Simulation summary

According to transition-state theory on rev-vdW-DF2//r2SCAN+rVV10 (no better than guessing on published processes), the initial uptake of tricarbonyl(trimethylenemethane)ruthenium after the inhibitor hexafluoroacetylacetone (enol) (100 Pa; a layer with a one-molecule gap in each cell wherever it stays) on pristine TiN(100) against an amorphous SiO2 surface carrying 4.1 OH groups per nm² (precursor at 10 Pa) (remark: this method missed its lab check on sticking probabilities; first steps on ideal surfaces, not a film's selectivity; one patch of a glass that a learned potential made; the limits are for a further step that takes 1 s or no time; the reference surface relaxed to a lower form; the slab has a lower form; this approach missed its lab check on selectivity; uptake on TiN(100) is rough) has a lower end of the estimated range of log10 of the TiN(100) versus SiO2 uptake-rate ratio at 150 °C of -19.3, a lower end of the estimated range of log10 of the TiN(100) versus SiO2 uptake-rate ratio at 250 °C of -18.1, a lower end of the estimated range of log10 of the TiN(100) versus SiO2 uptake-rate ratio at 350 °C of -17.1, an upper limit of the common logarithm of the ratio of the uptake rate on the (100) surface of TiN to that on SiO2 at 150 °C of -12.2, an upper limit of the common logarithm of the ratio of the uptake rate on the (100) surface of TiN to that on SiO2 at 250 °C of -7.8 and an upper limit of the common logarithm of the ratio of the uptake rate on the (100) surface of TiN to that on SiO2 at 350 °C of -4.6.